Crystal & Space group & Case & experimental value & Theory & Remark & E_surf [J m-2] \\
\hline
copper diselenide(001) & No. 58 & 9.5 Å thick layer & - & GGA-PBE & - & 0.32 \\
CoNiGeSi & P21 & (100) surface, 9.1 Å film & - & GGA-PBE & - & 0.85 \\
chalcopyrite CaGeN2(110) & - & 3.8 Å thick layer & - & PBEsol+D3(BJ) & doubtful: it includes the strain energy of another functional's geometry & 1.79 \\
KNaGe7(11-20) & No. 156 & 12.6 Å thick layer & - & DFT-LDA & doubtful: it includes the strain energy of another functional's geometry & 0.50 \\
PbCl2-type barium chloride(010) & - & 4.7 Å thick layer & - & GGA-PBEsol & - & 0.19 \\
Si2SnGe(110) & No. 123 & 10.9 Å thick layer & - & PET-OMAD-S (machine-learned potential) & - & 0.42 \\
ScGaO3(100) & No. 12 & 6.3 Å thick layer & - & GGA-PBE & - & 0.47 \\
Pt2GeSi & Pmc21 & (010) surface, 6.1 Å film & - & GGA-PBEsol & doubtful: it includes the strain energy of another functional's geometry & 2.01 \\
InAlSb2(11-20) & No. 156 & 8.9 Å thick layer & - & revPBE & doubtful: it includes the strain energy of another functional's geometry & 0.32 \\
InGaAsSb(11-20) & No. 160 & 8.6 Å thick layer & - & PET-OMat-S (machine-learned potential) & - & 0.29 \\
α-zirconium(0001) & - & 7.8 Å thick layer & Zr (α (hcp), P63/mmc): mean surface energy = 1.9 J/m² & revPBE & - & 1.54 \\
RuCoAl2(110) & No. 123 & 6.2 Å thick layer & - & GGA-PBEsol & - & 2.45 \\
ScAgGe(10-10) & No. 189 & 3.9 Å thick layer & - & PET-MAD-S 1.6 (machine-learned potential) & - & 1.38 \\
SnGeO4 & P21/c & (010) surface, 5.0 Å film & - & MACE-MPA-0 (machine-learned potential) & - & 1.07 \\
InGaAs2 & R3m & (11-20) surface, 10.6 Å film & - & r²SCAN & doubtful: it includes the strain energy of another functional's geometry & 0.57 \\
bismuth arsenide(100) & No. 12 & 7.2 Å thick layer & - & vdW-DF-cx & doubtful: it includes the strain energy of another functional's geometry & 0.34 \\